Computed values

HSE06 run on N vacancy near the heterointerface of Al₀.₅Ga₀.₅N grown pseudomorphically on GaN(0001), 6.1 Å into Al₀.₅Ga₀.₅N from interface 1, the Ga-polarity (0001) surface of GaN adjoining Al₀.₅Ga₀.₅N, 2 Al + 2 Ga first neighbours (remark: one site in one model; shallow levels aren't counted) finished: q(EF = E_VBM), GaN = 3 e, stable charge state for the Fermi level at the GaN conduction band minimum = 1 e
ωB97M-V//ωB97X-D3(BJ) run on formation of RuHCl₄I from RuCl₄ and HI by gas-phase oxidative addition (remark: spin-contaminated) finished: Eckart tunneling correction factor at 100 °C for the highest transition state on the triplet path = 1, Eckart tunneling correction factor at 200 °C for the highest transition state on the triplet path = 1, Eckart tunneling correction factor at 300 °C for the highest transition state on the triplet path = 1, Eckart tunneling correction factor at 400 °C for the highest transition state on the triplet path = 1